With HSE06 hybrid DFT, we obtain for F6 Ga2 Mo1 Na1 (Fm-3m) a cell volume per atom of 15.6 Å3/atom.

Calculations on S1 Te3 Zr4 (Pm) with r2SCAN meta-GGA yield a cell volume per atom of 23.3 Å3/atom.

Calculations on Nb1 S2 (R-3m) (under 1 GPa pressure) with GFN1-xTB (tight binding) yield a cell volume per atom of 15.7 Å3/atom.

Calculations on K1 Li1 S1 Te4 (I-4) with r2SCAN meta-GGA yield a cell volume per atom of 36.7 Å3/atom.

Calculations on Co1 Ta2 V3 (R-3m) with r²SCAN+rVV10 yield a cell volume per atom of 14.2 Å3/atom.

With PET-OMAD-S (machine-learned potential), we obtain for MgPb3Sn2Te6 (C2/m) a cell volume per atom of 31.3 Å3/atom.

Calculations on Al1 Ga1 P2 (C2/m) (under 2 GPa pressure) with r2SCAN meta-GGA yield a cell volume per atom of 20.2 Å3/atom.

With r²SCAN+D3(BJ), we obtain for Li1 Sc1 Zn1 Zr1 (P4mm) a cell volume per atom of 18.8 Å3/atom.

Calculations on C1 Si6 Sn1 (P-42m) ((001)-plane biaxial strain: -1.2%) with HSEsol yield a cell volume per atom of 18.0 Å3/atom.

With BEEF-vdW, we obtain for Al2 Ge1 Ni2 (P-3m1) a cell volume per atom of 14.0 Å3/atom.

With PET-OMAD-S (machine-learned potential), we obtain for Al2 Ca3 Te6 (R3) a cell volume per atom of 36.7 Å3/atom.

With MS1, we obtain for Ba1 In1 Pt2 (R-3m) a cell volume per atom of 26.0 Å3/atom.

Calculations on Cs2TeCl4Br2 (I4/mmm) with r2SCAN meta-GGA yield a cell volume per atom of 34.5 Å3/atom.

Calculations on Mg3 Pd4 Ti1 (P4/mmm) with r2SCAN meta-GGA yield a cell volume per atom of 15.9 Å3/atom.

Calculations on Cu1 In3 Pd2 (P4/mmm) with HSEsol+SOC yield a cell volume per atom of 16.7 Å3/atom.

Calculations on CuF3 (P6322) with GGA-PBEsol yield a cell volume per atom of 10.7 Å3/atom.